Calculated properties

[transition-state theory on RPBE//r2SCAN+rVV10] Rh(111) clean surface, reaction OMe* → O* + CH3* (ligand's decomposition on a metal; following MeOH → OMe* + H), periodic surface cell, 0.99 nm² (remark: its electronic state is in doubt; r2SCAN+rVV10's magnetism here may be an artefact): log10 of the rate constant of crossing the barrier in s⁻¹ (100 °C) = -5.5, log10 of the rate constant of crossing the barrier in s⁻¹ (200 °C) = -1.6, log10 of the rate constant of crossing the barrier in s⁻¹ (300 °C) = 0.9, log10 of the rate constant of crossing the barrier in s⁻¹ (400 °C) = 2.8
[transition-state theory on r2SCAN+rVV10] fluorinated α-Al2O3(0001), with 10.2 F per nm², ligand transfer F* + Al(CH3)3 → CH3* + AlF(CH3)2, which hands CH3 to a top Al atom (originally bonded to 2 O and 2 F), 1.37 nm² cell (remark: this method missed its lab check on barriers; a higher saddle may lie on the way; the products lie above the transition state; the saddle may be that of another motion; the starting site has a lower form): log10 of the rate constant of crossing the barrier in s⁻¹ (from the adsorbed state, 150 °C) = 10.5, log10 of the rate constant of crossing the barrier in s⁻¹ (from the adsorbed state, 250 °C) = 11.0, log10 of the rate constant of crossing the barrier in s⁻¹ (from the adsorbed state, 350 °C) = 11.3
[transition-state theory on r2SCAN+rVV10] β-Si3N4(0001) with NH2 and NH coverages of 6.0 and 6.0 nm⁻², etch step (*N)2(*NH)ZrF + HF(g) + H2O(g) → (*N)2ZrF2···*NH2 + H2O(g) (HF adding across the Zr-N back bond (to *NH), with H2O as the proton's relay; Zr in place of the reacting Si atom; the site also has a dative bond to *NH), supercell cross-section 1.50 nm² (remark: this method missed its lab check on barriers): log10 of the rate constant of crossing the barrier in s⁻¹ (from the adsorbed state, 25 °C) = 6.6, log10 of the rate constant of crossing the barrier in s⁻¹ (from the adsorbed state, 250 °C) = 9.3, log10 of the rate constant of crossing the barrier in s⁻¹ (from the adsorbed state, 600 °C) = 10.7
[transition-state theory on HSE06-D3(BJ)//r2SCAN+rVV10] a-HfO2 with 6.7 OH/nm², etch step *Hf + *OH + HF(g) → *Hf-F + H2O(g) (HF turning OH into H2O), 1.19 nm^2 surface supercell (remark: not checked against measurements; one patch of a glass that a learned potential made; other bonds change too; the products lie above the transition state): log10 of the rate constant of crossing the barrier in s⁻¹ (from an intermediate, 25 °C) = 8.5, log10 of the rate constant of crossing the barrier in s⁻¹ (from an intermediate, 250 °C) = 10.5, log10 of the rate constant of crossing the barrier in s⁻¹ (from an intermediate, 600 °C) = 11.6
[transition-state theory on ωB97M-V//r2SCAN+rVV10] H-terminated Si(001)-(2×1), reaction SiCl2(g) + H* → SiHCl2* (insertion in a surface bond) at a surface Ge atom next to Si, periodic surface cell, 2.36 nm² (remark: not checked against measurements): log10 of the rate constant of crossing the barrier in s⁻¹ (from the adsorbed state, 800 °C) = 9.0, log10 of the rate constant of crossing the barrier in s⁻¹ (from the adsorbed state, 1000 °C) = 9.6
[transition-state theory on ωB97M-V//r2SCAN+rVV10 with a CCSD(T) cluster correction] Si(111), with one H on each top Si atom, etch step (*Si)SiF3 + HF(g) + HF(g) → *SiH + HF(g) + SiF4(g) (HF breaking the last Si-Si back bond, with a second HF as the proton's relay; once the site has reacted with 2 HF), 1.15 nm² cell (remark: r2SCAN+rVV10 missed its lab check on barriers): log10 of the rate constant of crossing the barrier in s⁻¹ (from the adsorbed state, 25 °C) = -19.7, log10 of the rate constant of crossing the barrier in s⁻¹ (from the adsorbed state, 250 °C) = -6.1, log10 of the rate constant of crossing the barrier in s⁻¹ (from the adsorbed state, 600 °C) = 1.1
[transition-state theory on r2SCAN+rVV10] Ru(0001) clean surface, reaction OMe* + H* → MeOH (ligand's removal by adsorbed hydrogen; following MeOH → OMe* + H*), periodic surface cell, 1.01 nm² (remark: not checked against measurements): log10 of the rate constant of crossing the barrier in s⁻¹ (100 °C) = -6.4, log10 of the rate constant of crossing the barrier in s⁻¹ (200 °C) = -2.2, log10 of the rate constant of crossing the barrier in s⁻¹ (300 °C) = 0.6, log10 of the rate constant of crossing the barrier in s⁻¹ (400 °C) = 2.6
[transition-state theory on rev-vdW-DF2//r2SCAN+rVV10] H-covered 4H-SiC(11-20), reaction SiH2(g) + H* → SiH3* (insertion in a surface bond) at a surface Si atom, 1.07 nm² cell (remark: not checked against measurements): log10 of the rate constant of crossing the barrier in s⁻¹ (from the adsorbed state, 1100 °C) = 12.5, log10 of the rate constant of crossing the barrier in s⁻¹ (from the adsorbed state, 1350 °C) = 12.5, log10 of the rate constant of crossing the barrier in s⁻¹ (from the adsorbed state, 1600 °C) = 12.5
[transition-state theory on ωB97M-V//r2SCAN+rVV10] α-cristobalite SiO2(101) with 4.9 single silanols per nm², reaction O-H* + MoOCl4 → O-MoOCl3* + HCl (first ligand exchange), 1.63 nm² cell (remark: r2SCAN+rVV10 missed its lab check on barriers; the products lie above the transition state): log10 of the rate constant of crossing the barrier in s⁻¹ (from the adsorbed state, 300 °C) = 7.6, log10 of the rate constant of crossing the barrier in s⁻¹ (from the adsorbed state, 400 °C) = 8.4
[transition-state theory on RPBE//r2SCAN+rVV10] adsorbate-free anatase TiO2(101), reaction Hf(NMe2)3* → Hf(NMe2)2* + NMe2* (further dissociation; following Hf(NMe2)4 → Hf(NMe2)3* + NMe2*; the grafted Hf is bonded to three O of the surface), periodic surface cell, 1.16 nm² (remark: not checked against measurements): log10 of the rate constant of crossing the barrier in s⁻¹ (100 °C) = -16.1, log10 of the rate constant of crossing the barrier in s⁻¹ (200 °C) = -10.0, log10 of the rate constant of crossing the barrier in s⁻¹ (300 °C) = -6.0, log10 of the rate constant of crossing the barrier in s⁻¹ (400 °C) = -3.2
[transition-state theory on ωB97M-V//r2SCAN+rVV10] otherwise bare GaN(10-10), reaction OH* → O* + H* (decomposition of an adsorbed fragment; the group's H moves to a surface N atom that is three or more bonds from its site, and its O atom bonds to a surface Ga atom that is two bonds from its site) at two bonded surface atoms (Ga-OH and N-H), periodic surface cell, 1.32 nm² (remark: r2SCAN+rVV10 missed its lab check on barriers): log10 of the rate constant of crossing the barrier in s⁻¹ (700 °C) = 4.0, log10 of the rate constant of crossing the barrier in s⁻¹ (900 °C) = 5.4, log10 of the rate constant of crossing the barrier in s⁻¹ (1100 °C) = 6.4
[transition-state theory on r2SCAN+rVV10] Au(111) with 0.9 F per nm² on its terrace, etch step *AuF2 + *F → AuF3(g) (the Au is an adatom, and takes F from the terrace), 1.16 nm² cell (remark: not checked against measurements; the products lie above the transition state): log10 of the rate constant of crossing the barrier in s⁻¹ (25 °C) = -2.8, log10 of the rate constant of crossing the barrier in s⁻¹ (250 °C) = 3.7, log10 of the rate constant of crossing the barrier in s⁻¹ (600 °C) = 7.1
[transition-state theory on rev-vdW-DF2//r2SCAN+rVV10] RuAl(110) bearing 4.0 F per nm² on the terrace, etch step *AlF2 + *F → AlF3(g) (the Al is an adatom, and takes F from the terrace), 1.00 nm^2 surface supercell (remark: not checked against measurements; its electronic state is in doubt; r2SCAN+rVV10's magnetism here may be an artefact; the products lie above the transition state): log10 of the rate constant of crossing the barrier in s⁻¹ (25 °C) = 7.6, log10 of the rate constant of crossing the barrier in s⁻¹ (250 °C) = 9.9, log10 of the rate constant of crossing the barrier in s⁻¹ (600 °C) = 11.2
[transition-state theory on r2SCAN+rVV10] Si(001)-(2×1):H with one Ga atom in the nearest like top-layer position not directly bonded to the reaction site, which is itself not part of the H coverage, reaction SiHCl3(g) → SiHCl2* + Cl* (dissociative adsorption) at the two atoms of one dimer (bare Si and bare Si), Ga with no H attached, in-plane cell area 2.36 nm2 (remark: this method missed its lab check on barriers): log10 of the rate constant of crossing the barrier in s⁻¹ (from the adsorbed state, 800 °C) = 10.8, log10 of the rate constant of crossing the barrier in s⁻¹ (from the adsorbed state, 1000 °C) = 10.9
[transition-state theory on r2SCAN+rVV10] α-AlF3(01-12), six-coordinated site, ligand transfer F* + BCl3 → Cl* + BFCl2, which hands Cl to a top Al atom (originally bonded to 6 F), 1.92 nm^2 surface supercell (remark: this method missed its lab check on barriers; a lower path may exist; a more strongly bound state lies off this path): log10 of the rate constant of crossing the barrier in s⁻¹ (from the adsorbed state, 150 °C) = 2.7, log10 of the rate constant of crossing the barrier in s⁻¹ (from the adsorbed state, 250 °C) = 4.6, log10 of the rate constant of crossing the barrier in s⁻¹ (from the adsorbed state, 350 °C) = 5.9
[transition-state theory on r2SCAN+rVV10] clean (111) surface of bixbyite In2O3, ligand transfer O* + NbF5 → O-NbF4* + F*, which hands F to a top In atom (originally bonded to 5 O), 1.78 nm^2 surface supercell (remark: not checked against measurements; a higher saddle may lie on the way): log10 of the rate constant of crossing the barrier in s⁻¹ (from the adsorbed state, 150 °C) = -0.1, log10 of the rate constant of crossing the barrier in s⁻¹ (from the adsorbed state, 250 °C) = 2.4, log10 of the rate constant of crossing the barrier in s⁻¹ (from the adsorbed state, 350 °C) = 4.0